First-principles data

the gas-phase dissociative electron attachment e⁻ + TaHF3 → TaF3⁻ + H by ωB97M-V//ωB97X-D3(BJ) (remark: not checked against measurements) → thermochemical threshold energy at 0 K 1.87 eV
amorphous In-Ga oxide (In:Ga = 1:1), O atom (bonded to 1 In and 2 Ga; 2.57 Å from the defect) at interstitial H (charge +1; as a hydroxyl; nearest metals Ga at 2.4 Å, In at 2.6 Å, Ga at 2.9 Å, In at 3.0 Å and In at 3.2 Å) by DFT (r2SCAN) (remark: not checked against measurements; a learned potential made the glass; without the cell's charged background, about 0.2 eV higher per unit of positive charge; with the core hole its sign may differ) → initial-state O 1s binding-energy shift (relative to its element's mean in the defect-free film) 0.32 eV, initial-state O 1s binding-energy shift (relative to the same atom without the defect) 0.14 eV
the aqueous half-reaction [Sn(C6H4O2)(OH)2(H2O)2] + 2 e⁻ ⇌ [Sn(C6H4O2)(OH)2]²⁻ + 2 H2O, ligand, in any protonation state: catecholate by r²SCAN-D4/SMD//B3LYP-D4 with no outer waters and a literature proton hydration energy (remark: the same calculation in ωB97M-V/SMD missed its lab check; the method's mean absolute error on like measurements is 0.26 V) → standard reduction potential vs SHE -0.53 V
otherwise hydrogen-terminated Si(001) 2x1 surface with rebonded SB-type steps, reaction Si2H5* + H* → SiH2* + SiH4(g) (elimination from an adsorbed fragment; the group's SiH3 leaves with the other site's H) at two neighbouring rebonded atoms at a step's foot (Si-Si2H5 and Si-H), A = 4.73 nm² per surface cell by HSE06-D3(BJ)//r²SCAN+rVV10 with a CCSD(T) cluster correction (remark: not checked against measurements) → activation barrier 2.91 eV, reverse barrier (from the adsorbed products) 1.86 eV
splitting of chemisorbed HF into fluorine and hydrogen adatoms on Ru(0001) pre-covered by fluorine at 9.8 atoms/nm², in-plane cell area 1.02 nm² by r²SCAN+rVV10//rev-vdW-DF2 (remark: not checked against measurements; an adsorbed state may be short-lived) → reaction energy (each species adsorbed separately) 0.45 eV
a free-standing (001) film of 6 cation layers cut from monoclinic (P21/c) ZrO2, with 1 H2O taken up on each face per 27 Å² cell by one-shot HSE06 on r²SCAN+rVV10 orbitals and geometries (remark: not checked against measurements; sensitive to the arrangement of H; the k-mesh can miss a band edge) → ionisation energy (mean of both faces) 7.84 eV, electron affinity (mean of both faces) 2.40 eV, computed band gap (counting any surface states) 5.44 eV
O vacancy near the interface of SiO<sub>2</sub> on Si<sub>3</sub>N<sub>4</sub>, at a depth of 5.2 Å in amorphous SiO<sub>2</sub> from interface 2, 2-fold coordinated by Si by hybrid DFT (HSE06) (remark: one site in one model; not converged with the cell's size; this method missed its lab check; includes rebonding) → mass-weighted displacement ΔQ between the charge states (+2/0) 12.7 amu^½ Å
the aqueous cleavage of the Si-O bond of Si(OSiH3)2(CH3)-OSiH3 (a cluster model of a low-k organosilicate) by H3PO4, 3 further explicit waters, etchant at 1 mol/L, associative path by ωB97M-V/C-PCM//B3LYP-D4 (remark: this method missed its lab check; in ωB97M-V/SMD it lies below a neighboring minimum, so is no barrier from that side) → Gibbs energy of the first transition state relative to the separated reactants (Si-O forms, 25 °C) 76.5 kJ/mol
Te-substituted 4H-SiC (P63mc, 2.08% of C atoms replaced, dopant density 1.0×10²¹ cm⁻³), periodic array of neutral dopants, site beside 4 Si (hexagonal), at the undoped r2SCAN lattice, site symmetry m, no spin-orbit coupling by LAK on r²SCAN geometries (remark: not checked against measurements; another form is close in energy, and other methods may prefer it; the conduction band edge is ill-defined) → shift on doping of the fourth-lowest level into which the conduction band edge splits 0.129 eV, spectral weight of the fourth-lowest level into which the conduction band edge splits 13 %
hydroxylated α-cristobalite SiO<sub>2</sub>(101) (single silanols, 4.9 OH/nm²), C atom (in C8H21HfN2O2; bonded to 2 H, O and C; one of 2 alike) of the adsorbed product of the step O-Hf(NEtMe)3* + glycol → O-Hf(NEtMe)2(OCH2CH2OH)* + HNEtMe (earlier: Hf(NEtMe)4 binds at O-H and loses NEtMe as HNEtMe), adsorbate coverage of 0.61 per nm² by r²SCAN+rVV10 (remark: the product may have lower forms) → bond length C-H 1.10 Å, bond length C-O 1.39 Å, bond length C-C 1.51 Å, height above the adsorbate-free surface's top heavy atom 3.1 Å
amorphous phase of InGaZnO<sub>4</sub> (3 K/ps quench), In atom (bonded to 6 O; 2.65 Å from the defect) at interstitial H (charge -1; as a hydroxyl; nearest metals In at 2.5 Å, In at 2.5 Å, In at 2.7 Å, Zn at 2.8 Å and Zn at 2.8 Å) by HSE06 on r²SCAN geometries (remark: such values missed their lab check, which had only other elements; a learned potential made the glass; it may ionize in a larger cell; metals trap two of the electrons, and in HSE06 such forms are almost never as stable as charge +1; includes a lasting rearrangement of the glass; the sign means little, as η is near 1) → quadrupole coupling C_Q of ¹¹⁵In 103 MHz
the aqueous cleavage of the Si-O bond of Si(OH)2F-OSiH3 (a cluster model of SiO2) by H3PO4, 3 further explicit waters, etchant at 1 mol/L, associative path by ωB97M-V/SMD//B3LYP-D4 (remark: this method missed its lab check) → Gibbs energy of the reactant complex relative to the separated reactants (25 °C) 16.4 kJ/mol, Gibbs energy of the first transition state relative to the separated reactants (Si-O forms, 25 °C) 37.1 kJ/mol, Gibbs energy of the intermediate relative to the separated reactants (adduct, 25 °C) 36.0 kJ/mol, Gibbs energy of the second transition state relative to the separated reactants (Si-O breaks and H transfer, 25 °C) 70.2 kJ/mol, Gibbs energy of the product complex relative to the separated reactants (25 °C) 25.5 kJ/mol
amorphous Al2O3 with 7.2 OH per nm², N atom (bonded to 2 C and Si, and to Al of the surface) of intact adsorbed SiH2(NMe2)2, coverage 0.90 per nm² by r²SCAN+rVV10 (remark: one small patch, and a learned potential made the glass; the surface is metastable, as it has a lower form) → bond length N-C 1.49 Å, bond length N-Si 1.81 Å, bond length N-Al (to the surface) 2.08 Å, height above the adsorbate-free surface's top heavy atom 0.1 Å
gas-phase reaction Ti(NMe2)4 → Ti(NMe2)3 + NMe2 by PBE0-D3(BJ) (remark: not checked against measurements) → bond dissociation enthalpy at 298 K 316.2 kJ/mol, reaction entropy at 298 K and 1 bar 190 J/(mol K)
monoclinic ZrO<sub>2</sub>, space group P21/c, with In on 3.12% and Nb on 3.12% of cation sites, 0 GPa, Zr<sub>30</sub>InNbO<sub>64</sub> quasirandom supercell, single configuration by DFT (LDA) → mean static permittivity (at fixed strain) 19.8, lowest principal static permittivity (at fixed strain) 16.1, middle principal static permittivity (at fixed strain) 20.7, highest principal static permittivity (at fixed strain) 22.7
vacuum-separated Hf<sub>0.5</sub>Zr<sub>0.5</sub>O<sub>2</sub> (110) slab containing 8 cation layers and constructed from the monoclinic structure (space group P21/c), Hf planes alternating with Zr planes, H<sub>2</sub>O coverage: 5 per 38 Å² cell on each face by r²SCAN+rVV10 (remark: not checked against measurements; some molecules are loosely bound and turn easily; sensitive to the arrangement of H) → spacing between cation layers 1 and 2 (counted from the face with the higher vacuum level) 1.542 Å, spacing between cation layers 2 and 3 (counted from the face with the higher vacuum level) 2.085 Å, spacing between cation layers 3 and 4 (counted from the face with the higher vacuum level) 1.536 Å, spacing between cation layers 4 and 5 (counted from the face with the higher vacuum level) 2.096 Å, spacing between cation layers 5 and 6 (counted from the face with the higher vacuum level) 1.537 Å, spacing between cation layers 6 and 7 (counted from the face with the higher vacuum level) 2.076 Å
aqueous cleavage of the Si-Si bond of Si(BH3⁻)(SiH3)(OH)-SiH3 (a cluster model of silicon with boron) by HF2⁻, 3 extra explicit H2O, [etchant] = 1 M, direct route, no adduct by LC-ωPBE-D3(BJ)/SMD//B3LYP-D4 (remark: this method missed its lab check; continuum solvation is poor at so high a charge) → Gibbs energy barrier at 25 °C (largest rise from the reactants or any minimum reached first) 108.9 kJ/mol, log10 of the Eyring rate per bond in s⁻¹ (25 °C, 1 mol/L of etchant) -6.3
amorphous In-Ga-Zn-O (In:Ga:Zn = 4:1:1), O atom (bonded to 3 In; to 4 In without the defect; 2.37 Å from the defect) at an O vacancy holding two H (charge +2; as one H on metal and a hydroxyl; the missing O was bonded to 4 In; nearest metals In at 2.1 Å, In at 2.2 Å, In at 2.3 Å, In at 2.7 Å and In at 3.6 Å) by DFT (r2SCAN) (remark: such values missed their lab check; a learned potential made the glass; includes a lasting rearrangement of the glass) → quadrupole coupling C_Q of ¹⁷O 2.81 MHz, field-gradient asymmetry η 0.25
vanadium film strained to the in-plane lattice constant of bare, titanium-terminated TiN(111), 2 atomic layers thick by r²SCAN+rVV10 (remark: the slab's magnetism may be an artefact) → work function 3.68 eV, shortest distance from the first layer to substrate Ti 2.68 Å, Bader charge per atom of the first layer -0.20 e, magnitude of the top layer's Hirshfeld spin moment per atom 2.23 μB, top layer's d-band centre relative to the Fermi level 0.85 eV
amorphous In-Ga-Zn-O (In:Ga:Zn = 1:2:1), O atom (bonded to 1 In, 1 Ga and 1 Zn; 3.66 Å from the defect) at interstitial H (charge +1; as a hydroxyl; nearest metals Zn at 2.4 Å, Ga at 2.4 Å, In at 2.4 Å, Ga at 2.8 Å and In at 2.8 Å) by DFT (r2SCAN) (remark: not checked against measurements; a learned potential made the glass; without the cell's charged background, about 0.2 eV higher per unit of positive charge; with the core hole its sign may differ) → initial-state O 1s binding-energy shift (relative to its element's mean in the defect-free film) -0.74 eV, initial-state O 1s binding-energy shift (relative to the same atom without the defect) 0.07 eV
an isolated pair of neutral Tc and Lu atoms, lowest electronic state found by scalar-relativistic r²SCAN → energy of the next electron configuration found above the lowest (0.35 Å apart) 0.01 eV, energy of the next electron configuration found above the lowest (0.4 Å apart) 0.44 eV, energy of the next electron configuration found above the lowest (1.5 Å apart) 0.99 eV, energy of the next electron configuration found above the lowest (1.6 Å apart) 0.31 eV, energy of the next electron configuration found above the lowest (1.8 Å apart) 0.75 eV, energy of the next electron configuration found above the lowest (2 Å apart) 0.21 eV
thermally driven ALD of IrAl by alternating exposure of the mixed aluminum/iridium-terminated IrAl(110) surface to Ir(CH<sub>2</sub>CHCH<sub>2</sub>)(CO)<sub>3</sub> and then Al(CH<sub>3</sub>CH(CH<sub>2</sub>)CH<sub>3</sub>)3, doses: 10 Pa for 2 s then 100 Pa for 10 s, with 5 s purges by a mean-field microkinetic model on RPBE//rev-vdW-DF2 (worse than guessing on published processes) (remark: this model missed its lab check; growth from the precursor alone may be false; the model has no sink for the precursor's carbon, so any that stays limits growth; no growth of IrAl, with solid C favoured; that may be false, as this functional puts deposition too far uphill; not yet steady; a gap in growth may be false, as a full layer can jam in the model) → net Al growth per cycle (400 °C) 0.00 atoms/nm², net Ir growth per cycle (400 °C) 0.011 atoms/nm²
InGaZnO<sub>4</sub> (R3m) with [Ca_Zn] = 7.7×10²⁰ cm⁻³ (6.25% of all Zn sites), Ga and Zn ordered into separate layers, periodic impurities in the neutral charge state, lattice vectors from r2SCAN before doping, SOC off by LAK on r²SCAN geometries (remark: the same calculation in HSE06 missed its lab check) → computed change in the band gap on doping (between the host-like band edges) 0.083 eV
gaseous HfF(NMe2)3⁻, doublet, anion of: tris(dimethylamido)fluorohafnium by ωB97X-D3(BJ) (remark: the ion is at best metastable) → zero-point energy 6.676 eV
anatase TiO<sub>2</sub>:Al,Sb (4 Al and 4 Sb at Ti sites, 8-formula-unit cell), lowest-energy config. found, stress = 0, SG P2/c, ideal anatase axes, a ≤ b by PBEsol on r²SCAN+rVV10 geometries (remark: not checked against measurements) → mean Born effective charge of O along a -1.93 e, mean Born effective charge of O along b -1.93 e, mean Born effective charge of O along c -1.94 e
AlMe2Cl adsorbed on W(110), with half a layer of O in threefold hollows (2×1), coverage 0.88 per nm², reacted: split into AlCH3Cl (on O) and CH3 (on W), 1 Al-C bond opened by rev-vdW-DF2 (remark: not checked against measurements; counts from the monomer, though the vapour can be largely dimers; other products may be lower) → reactive adsorption energy from the gas (negative if exothermic) -2.07 eV
amorphous In-Ga-Zn-O (In:Ga:Zn = 2:1:2), In atom (bonded to 6 O at 2.08 to 2.45 Å), non-defective cell, melt-quench realization 1 by DFT (r2SCAN) (remark: such values missed their lab check, which had only other elements; a learned potential made the glass) → quadrupole coupling C_Q of ¹¹⁵In 199 MHz, field-gradient asymmetry η 0.84
O at the metal/ceramic-type coincidence boundary joining Cu(111) to the Si-terminated (111) face of 3C-SiC, preferred site, area per solute 0.72 nm², surface cell ratio 13:9, relative rotation 13.9°, residual SiC strain -1.4% / -1.4% by DFT (r2SCAN) (remark: an idealized interface, with no sites tried inside the SiC) → shortest O-Si distance from the solute 1.64 Å, shortest O-Cu distance from the solute 1.92 Å, Bader charge of the O solute -1.44 e, Hirshfeld magnetic moment of the O solute 0.00 μB, Voronoi volume of the O solute 9.4 Å³
LuNi<sub>4</sub>B in P6/mmm, No. 191 by r²SCAN + SOC + Boltzmann transport (remark: the same calculation in r2SCAN missed its lab check) → phonon-limited resistivity at 673 K (along a) 66.5 μΩ cm, phonon-limited resistivity at 673 K (along c) 25.8 μΩ cm, phonon-limited resistivity at 673 K (averaged over directions) 43.6 μΩ cm
HNEtMe adsorbed on bare Cu(111), undissociated, 1.14 molecules/nm² by rev-vdW-DF2 → shortest bond from adsorbate N to surface Cu 2.16 Å
amorphous-phase In<sub>2</sub>O<sub>3</sub>, O atom (bonded to 4 In; 2.82 Å from the defect) at an O vacancy holding two H (charge 0; as two H on metals; the missing O was bonded to 4 In; nearest metals In at 2.0 Å, In at 2.2 Å, In at 2.3 Å, In at 2.6 Å and In at 3.7 Å) by LAK on r²SCAN geometries (remark: such values missed their lab check; a learned potential made the glass) → quadrupole coupling C_Q of ¹⁷O 1.87 MHz
vitreous HfAl<sub>2</sub>O<sub>5</sub>, reaction Al-O + NH3 → Al-NH2 + H-O of one molecule with one Al-O bond, single typical site: bond length 1.82 Å, Al under attack with 5 O neighbors, departing O with 3 Al neighbors and angles to the bond of 98° and 132° by PBE0-D3(BJ) on r²SCAN+rVV10 geometries (remark: a learned potential made the glass) → computed gap of the cell at Γ (before the molecule comes) 6.57 eV, computed gap of the cell at Γ (with the molecule beside it, before it reacts) 6.32 eV